Simulation summary

BaMo4O8(PO4)2 [I-42m], Ba-site Pr (PrBa) by r2SCAN with HSE06 band edges (remark: further charges may be stable) => zero phonon line (hole capture at charge 0) 1.76 eV, relaxation energy (hole capture at charge 0) 0.88 eV, mean phonon energy (hole capture at charge 0) 75 meV, classical barrier to nonradiative capture (hole capture at charge 0) 0.22 eV, emission peak if radiative (hole capture at charge 0) 0.88 eV, emission width at 300 K (hole capture at charge 0) 0.64 eV
2H-tungsten disulphide [P6_3/mmc], S-site C (CS) by DD-RSH-CAM (remark: further charges may be stable) => zero phonon line (electron capture at charge 0) 0.86 eV, relaxation energy (electron capture at charge 0) 0.08 eV, mean phonon energy (electron capture at charge 0) 67 meV, lower bound on the Huang Rhys factor (electron capture at charge 0) 1.3, classical barrier to nonradiative capture (electron capture at charge 0) 1.75 eV, emission peak if radiative (electron capture at charge 0) 0.77 eV